orthorhombic Bi₂Co₂ScTa (space group Pmn2₁), (100) facet, 8.6 Å thick film | SG4 (remark: doubtful: it includes the strain energy of another functional's geometry) | surface energy σ 1.7 J/m^2